{"formula": "gallium zinc oxide (amorphous, 2 Ga per 1 Zn)", "case": "Ga atom (bonded to 4 O; 2.24 Å from the defect) at interstitial H (charge -1; as H on metal; nearest metals Ga at 1.7 Å, Zn at 1.8 Å, Ga at 2.2 Å, Zn at 3.0 Å and Ga at 3.1 Å)", "xc": "DFT-r2SCAN", "remark": "such values missed their lab check; a learned potential made the glass; usually not the lowest form at this charge", "C_Q(⁷¹Ga) [MHz]": -14.1, "electric-field-gradient (EFG) asymmetry η": 0.43}